Calculated properties

Task: estimate the HSE06 result for the Al_{Zr}-H_{i} associate in hafnium zirconate (HfZrO4) [Pc] (net spin 1 μB at charge -1 and 0 μB at charge -2, in a metastable form at charge -1) (remark: one charge is never the lowest (negative U)).
Answer: (1-/2-) level relative to the valence band maximum 2.48 eV and (1-/2-) level's depth below the conduction band minimum 3.14 eV

Task: estimate the r2SCAN+rVV10 result for an MFM capacitor at V = 0 (film: Pca21 ZrO2 (001), both electrodes: Mo (110)) (8 cation planes thick, bcc Mo strained to fit the film, abrupt single-domain model, polarization counted from cubic fluorite, with 1/2 O removed for each outermost cation at its top interface, polarized away from the top interface) (remark: not checked against measurements).
Answer: out-of-plane polarisation at the film centre normalised to the bulk value 100 %

Q: What does BEEF-vdW + harmonic transition-state theory on rescaled rev-vdW-DF2 geometries and vibrations give for outward migration of nitrogen at Ru(10-10) (the most weakly bound atom of an adsorbed layer of 4.3 N atoms/nm² (3 per cell), with the others left on the surface, from its most stable site up to 2.15 Å deep to that on the surface) (remark: not checked against measurements)?
A: The log₁₀ k (T = 200 °C, k in s⁻¹) is 12.7, the log₁₀ k (T = 300 °C, k in s⁻¹) is 12.8 and the log₁₀ k (T = 400 °C, k in s⁻¹) is 12.8.

Task: estimate the HSE06 result for the point defect Hf_{Ga} in luzonite AlGa3As4 [P-43m] (an ordered alloy).
Answer: nearest-neighbour Hf–As distance, charge state +1 2.59 Å, Hf off-site displacement, q = +1 0.02 Å, nearest-neighbour Hf–As distance, charge state 0 2.60 Å and Hf off-site displacement, q = 0 0.02 Å

Q: What does DD-r2SCAN give for the F_{O}-Y_{Ge} associate in α-quartz germanium oxide (in its lowest form at each charge) (remark: not checked against measurements)?
A: The (1+/0) level relative to the valence band maximum is 2.65 eV, the ∂(ε(+1/0) − E_VBM)/∂P is 46 meV/GPa and the pressure coefficient of the depth of the (+1/0) charge transition level below the conduction band edge is 1 meV/GPa.

Task: estimate the r2SCAN+rVV10 with spin–orbit coupling result for Ni on the Pt site with a neighbouring Se vacancy in a free-standing 1T-PtSe2 monolayer (remark: such values missed their lab check).
Answer: (1-/2-) level relative to the valence band maximum 2.06 eV, (1-/2-) level's depth below the conduction band minimum -0.67 eV and ε(-1/-2) − E_vac -3.69 eV

Q: What does r2SCAN give for a Ga atom (bonded to 5 O; 2.99 Å from the defect) at interstitial H (charge -1; as a hydroxyl; nearest metals In at 2.6 Å, In at 2.6 Å, Ga at 2.7 Å, Ga at 2.8 Å and Ga at 3.0 Å) in amorphous In-Ga-Zn oxide (In:Ga:Zn = 1:2:1) (remark: such values missed their lab check; a learned potential made the glass; metals trap two of the electrons, and in HSE06 such forms are almost never as stable as charge +1; includes a lasting rearrangement of the glass)?
A: The ⁷¹Ga quadrupolar coupling constant C_Q is 4.8 MHz and the asymmetry parameter of the nuclear quadrupole interaction is 0.45.

Task: estimate the HSE06 result for the V_{Ge}-V_{Ge} associate in germanium (Ge) (in its lowest form at each charge) (remark: the spin is unsure).
Answer: CTL (0/-2) referenced to the valence band edge, cell volume changed hydrostatically by -1.5% 0.171 eV, CTL (0/-2) referenced to the valence band edge, cell volume changed hydrostatically by +1.5% 0.187 eV, thermodynamic transition level 0/-2 above the valence band edge for -2% biaxial strain on (001), in the most stable defect orientation 0.086 eV, thermodynamic transition level 0/-2 above the valence band edge for +2% biaxial strain on (001), in the most stable defect orientation 0.028 eV, (0/-2) charge transition level above the VBM at -1% strain under uniaxial stress along [110], most favorable defect orientation 0.129 eV and (0/-2) charge transition level above the VBM at +1% strain under uniaxial stress along [110], most favorable defect orientation 0.152 eV

Task: estimate the DD-PBE0 on HSE06 geometries result for the B_{Ga}-F_{i} associate in gallium(III) nitride (GaN) (charge 0, spin 1/2, about Cs symmetry, nucleus: Ga with 4 N at 1.90 to 1.96 Å, 4.41 Å from the atom with the most spin, mean of 2 alike).
Answer: ⁶⁹Ga quadrupole coupling constant 7.01 MHz and Voronoi atomic spin population ρ 0.005 electrons

Q: What does r2SCAN+rVV10//rev-vdW-DF2 give for the reaction TiCl4* + SiH3* → TiCl3* + SiH3Cl* on TiSi2(131) (C54) with a mixed Si/Ti termination (axis convention a < b < c) (remark: the same calculation in rev-vdW-DF2 missed its lab check; the saddle has no imaginary mode on a rigid slab; the barrier may be too low, as DFT didn't follow the whole path)?
A: The transition-state energy relative to the separately adsorbed reactants is 1.44 eV.

Task: estimate the r2SCAN+rVV10 result for one N atom on freestanding graphene with a 21.8° 5-7 tilt boundary (at the transition state for passing through) (remark: bonds of the sheet break open).
Answer: total magnetic moment μ_tot (spin contribution) 1 μ_B

Task: estimate the r2SCAN result for an O atom (bonded to 4 In; 2.63 Å from the defect) at an O vacancy (charge 0; the missing O was bonded to 4 In; nearest metals In at 1.6 Å, In at 2.2 Å, In at 2.2 Å, In at 2.6 Å and In at 3.6 Å) in amorphous indium gallium oxide with an atomic In:Ga ratio of 2:1 (remark: not checked against measurements; a learned potential made the glass; with the core hole its sign may differ).
Answer: initial-state contribution to the O 1s binding energy shift from the average over O atoms in the defect-free film 0.17 eV and initial-state ΔBE(O 1s) vs. the same atom without the defect 0.40 eV

Task: estimate the ωB97M-V/SMD//B3LYP-D4 result for the aqueous oxidation of the Si-C bond in Si(OH)F2-CH2SiH3, a cluster model of SiC or SiCO, by H2O2 with F⁻ (3 further explicit waters, etchant at 1 mol/L, its parts already together, multistep oxidation) (remark: this method missed its lab check; probably too high, as this functional overestimates saddles with a long O-O bond).
Answer: electronic energy of the third transition state relative to the separated reactants (C-O forms, Si-C breaks, O-O breaks and H transfer) 61.0 kJ/mol

Task: estimate the r2SCAN result for the Nb_{Hf}-Si_{Hf} associate in monoclinic hafnium dioxide (in its lowest form at each charge) (remark: not checked against measurements).
Answer: V_rel (q = +1, EF = VBM) -4.5 Å3, relaxation volume in charge state +1 with the Fermi level at the conduction band minimum -3.6 Å3, change in formation energy per unit tensile biaxial strain in the (001) plane for charge state +1 with the Fermi level at the valence band maximum 156 meV/% and ∂E_form/∂ε for [100] uniaxial loading with free lateral relaxation, tensile strain positive, charge +1, Fermi energy at the VBM 27 meV/%

Task: estimate the rev-vdW-DF2 + harmonic transition-state theory result for near-surface H migration away from the bulk at stepped Rh(211) (the most weakly bound atom of an adsorbed layer of 9.9 H atoms/nm² (7 per cell), with the others left on the surface, from its most stable site 2.15 to 4.3 Å deep to that up to 2.15 Å deep, no tunneling) (remark: not checked against measurements).
Answer: log₁₀ k (T = 200 °C, k in s⁻¹) 8.0, log₁₀ k (T = 300 °C, k in s⁻¹) 8.9 and log₁₀ k (T = 400 °C, k in s⁻¹) 9.4

Q: What does LDA on r2SCAN+rVV10 geometries give for a capacitor at V = 0 (film: wurtzite AlN (0001), both electrodes: TiN (111) with Ti termination) (8 cation planes thick, rock-salt TiN strained to fit the film, abrupt single-domain model, with 1/3 N removed for each outermost cation at its top interface, polarized toward the top interface) (remark: not checked against measurements; sensitive to spin)?
A: The through-thickness electric field in the film (positive along P, negative against it) is -2.0 MV/cm.

Task: estimate the HSE06 result for polar orthorhombic (Pca21) HfO2 with Al on 6.25% of the cation sites and H on 3.12% of the anion sites (stress-free, one quasi-random Hf30Al2O62H2 cell, single domain, axis 1 the long one and 3 along the polarization as counted from fluorite) (remark: not checked against measurements).
Answer: piezoelectric charge constant d33 -2.5 pm/V, piezoelectric charge constant d31 -4.5 pm/V, piezoelectric charge constant d32 -1.2 pm/V, piezoelectric charge constant d15 -5.0 pm/V, piezoelectric charge constant d24 5.4 pm/V and clamped-film piezoelectric coefficient d33,f along c -4.04 pm/V

Task: estimate the r2SCAN result for pentamolybdenum trisilicide (Mo5Si3) [I4/mcm] (W5Si3-type structure, in tension along [100], other stresses relaxed).
Answer: lateral strain normal to both the tensile axis and [010] at 1% elongation -0.2 %, lateral strain normal to both the tensile axis and [010] at 2.5% elongation -0.6 %, lateral strain normal to both the tensile axis and [010] at 5% elongation -1.3 %, lateral strain normal to both the tensile axis and [010] at 7.5% elongation -1.8 %, lateral strain normal to both the tensile axis and [010] at 10% elongation -2.4 % and lateral strain normal to both the tensile axis and [010] at 12.5% elongation -2.8 %

Task: estimate the BEEF-vdW on rev-vdW-DF2 geometries result for an ordered monolayer of the amine C4H11N (R-NH2 → RNH2*, R = butyl) on unpassivated (010) face of β-Ga2O3 (2.91 molecules per nm², 2 per cell) (remark: not checked against measurements; the uncoated surface has a lower, rebuilt form; includes a rearrangement of the surface).
Answer: per-molecule reaction energy ΔEr (from the uncoated surface and gaseous reactant, ΔEr < 0 favorable) -1.68 eV

Q: What does optB88-vdW//rev-vdW-DF2 give for the reaction SiClN(CH3)2* → N(CH3)2* + SiCl* on Mo/Si-terminated tetragonal MoSi2(110) (remark: not checked against measurements)?
A: The ΔE_rxn (species adsorbed separately) is 0.38 eV.

Q: What does ωB97M-V/SMD//B3LYP-D4 give for the first intermediate in the aqueous cleavage of the Si-Si bond of SiH(OH)-Si on an edge of a ten-atom cage cut from silicon and capped with H, as on a (100) face (a cluster model of silicon) by HF2⁻ with NH4⁺ (3 further explicit waters, etchant at 1 mol/L, its parts already together, associative path; at this point: adduct)?
A: The Wiberg bond index of the Si–Si bond to the leaving group is 0.76, the net atomic charge of the silicon centre from intrinsic atomic orbitals is 0.95 e, the partial charge on the leaving silicon from intrinsic atomic orbital analysis is -0.14 e and the Wiberg bond index (WBI) for the new Si-F bond is 0.37.

Task: estimate the HSE06 ΔSCF on r2SCAN geometries result for an In atom (with a share of the trapped electrons; neighbours O at 2.09, 2.21, 2.32 and 2.38 Å; nearest metal In at 3.03 Å; 2.85 Å from the defect) at interstitial H (charge -1; as a hydroxyl; nearest metals Zn at 2.5 Å, In at 2.6 Å, In at 2.8 Å, In at 2.9 Å and In at 3.3 Å) in amorphous mixed oxide of indium, gallium and zinc in the atomic proportions 10:1:1 (remark: not checked against measurements; a learned potential made the glass; it may ionize in a larger cell; metals trap two of the electrons, and in HSE06 such forms are almost never as stable as charge +1; without the cell's charged background, about 0.2 eV higher per unit of positive charge).
Answer: In 3d core-level binding energy shift relative to the In average in the defect-free film -0.55 eV

Task: estimate the ωB97X-D3(BJ) result for the gas-phase reaction HfCpCl3 + SiF(OSiH3)3 → HfCpCl2F + SiCl(OSiH3)3 (second reactant: a molecular model of a fluoride; surface modeled: silica).
Answer: ΔS of reaction at 1 bar and 298 K 6.7 J/(mol K)

Q: What does rev-vdW-DF2 give for SiHCl2 adsorbed on Si-terminated CoSi2(111) carrying 3.4 preadsorbed C2H5C5H4 per nm² (1.49 nm² cell) (remark: this method missed its lab check on clean surfaces; the layer has a lower arrangement that the search missed)?
A: The E_f [HCl(g)/SiH4(g)/H2(g) reference] is -2.28 eV.